Crystal	Symmetry	System	Theory	Result
tetragonal V3MoC4	P4/mmm	-	GFN1-xTB (tight binding)	modulus of rigidity (Hill average) 117.1 GPa; aggregate Young's modulus Y (VRH) 301.1 GPa; C11 395.9 GPa; C12 176.3 GPa; C13 127.2 GPa; C33 455.0 GPa
monoclinic Cs2HfF4Cl2	C2/m	-	PET-MAD-S 1.6 (machine-learned potential)	modulus of rigidity (Hill average) 5.05 GPa; aggregate Young's modulus Y (VRH) 13.65 GPa; VRH Poisson's ratio 0.350; longitudinal wave velocity of the polycrystalline aggregate 2.230 km s⁻¹; polycrystalline transverse sound velocity 1.071 km s⁻¹; Debye temperature from elastic constants 123.0 K
tetragonal Sr4ZnCdPb4O2S12	P-4	-	MACE-MPA-0 (machine-learned potential)	modulus of rigidity (Hill average) 14.95 GPa; aggregate Young's modulus Y (VRH) 39.23 GPa; C11 51.90 GPa; C12 26.41 GPa; C13 22.97 GPa; C33 66.04 GPa
tetragonal NaMgAsO4	I-4	-	SevenNet-0 (machine-learned potential)	modulus of rigidity (Hill average) 17.85 GPa; aggregate Young's modulus Y (VRH) 46.86 GPa; C11 68.17 GPa; C12 27.19 GPa; C13 33.66 GPa; C33 51.88 GPa
tetragonal Nb3C2	P4/mbm	-	PET-MAD-S 1.6 (machine-learned potential)	modulus of rigidity (Hill average) 88.56 GPa; aggregate Young's modulus Y (VRH) 235.3 GPa; C11 343.7 GPa; C12 239.3 GPa; C13 142.3 GPa; C33 338.1 GPa
orthorhombic AgSbTe	Pnma	-	SevenNet-l3i5 (machine-learned potential)	modulus of rigidity (Hill average) 7.24 GPa; aggregate Young's modulus Y (VRH) 20.06 GPa; VRH Poisson's ratio 0.386; longitudinal wave velocity of the polycrystalline aggregate 2.560 km s⁻¹; polycrystalline transverse sound velocity 1.104 km s⁻¹; Debye temperature from elastic constants 115.4 K
cubic Li2CaGe	Fm-3m	-	PET-OMAD-S (machine-learned potential)	modulus of rigidity (Hill average) 23.08 GPa; aggregate Young's modulus Y (VRH) 57.93 GPa; C11 61.56 GPa; C12 28.36 GPa; C44 28.78 GPa; VRH Poisson's ratio 0.255
tetragonal Hf2TiGe2	P4/mbm	-	PET-OMat-S (machine-learned potential)	modulus of rigidity (Hill average) 75.79 GPa; aggregate Young's modulus Y (VRH) 191.0 GPa; C11 227.0 GPa; C12 68.06 GPa; C13 103.9 GPa; C33 189.5 GPa
orthorhombic TiNi6Al	Pmm2	-	PET-OMat-S (machine-learned potential)	modulus of rigidity (Hill average) 65.82 GPa; aggregate Young's modulus Y (VRH) 176.2 GPa; VRH Poisson's ratio 0.339; longitudinal wave velocity of the polycrystalline aggregate 5.928 km s⁻¹; polycrystalline transverse sound velocity 2.926 km s⁻¹; Debye temperature from elastic constants 432.9 K
rhombohedral In4GaAs5	R-3m	-	MACE-MPA-0 (machine-learned potential)	modulus of rigidity (Hill average) 27.57 GPa; aggregate Young's modulus Y (VRH) 72.43 GPa; C11 99.63 GPa; C12 42.59 GPa; C13 51.34 GPa; C33 92.50 GPa
hexagonal Sc3Pd2Al4	P-6	-	PET-OMAD-S (machine-learned potential)	modulus of rigidity (Hill average) 35.33 GPa; aggregate Young's modulus Y (VRH) 94.16 GPa; C11 156.2 GPa; C12 53.02 GPa; C13 89.97 GPa; C33 90.97 GPa
trigonal Ag5RhPt2	P3m1	-	MACE-MPA-0 (machine-learned potential)	modulus of rigidity (Hill average) 40.82 GPa; aggregate Young's modulus Y (VRH) 110.4 GPa; C11 208.4 GPa; C12 110.1 GPa; C13 73.36 GPa; C33 195.6 GPa
Cr5Ga2C3	R-3m	-	PET-OMat-S (machine-learned potential)	modulus of rigidity (Hill average) 111.1 GPa; aggregate Young's modulus Y (VRH) 274.1 GPa; C11 305.0 GPa; C12 84.40 GPa; C13 114.2 GPa; C33 308.1 GPa
HfZr2Pt4Ge4	Immm	on the lattice of HfZr2Ni4Ge4	PET-OMat-S (machine-learned potential)	modulus of rigidity (Hill average) 92.20 GPa; aggregate Young's modulus Y (VRH) 252.2 GPa; VRH Poisson's ratio 0.367; longitudinal wave velocity of the polycrystalline aggregate 5.557 km s⁻¹; polycrystalline transverse sound velocity 2.543 km s⁻¹; Debye temperature from elastic constants 344.8 K
orthorhombic Ag2Cu4Al	Imm2	-	PET-OMAD-S (machine-learned potential)	modulus of rigidity (Hill average) 34.76 GPa; aggregate Young's modulus Y (VRH) 95.74 GPa; VRH Poisson's ratio 0.377; longitudinal wave velocity of the polycrystalline aggregate 4.467 km s⁻¹; polycrystalline transverse sound velocity 1.984 km s⁻¹; Debye temperature from elastic constants 281.0 K
rhombohedral Ca2LaBiO6	R-3	-	MACE-MPA-0+D3(BJ) (machine-learned potential)	modulus of rigidity (Hill average) 50.32 GPa; aggregate Young's modulus Y (VRH) 131.0 GPa; C11 206.1 GPa; C12 97.41 GPa; C13 69.25 GPa; C33 138.1 GPa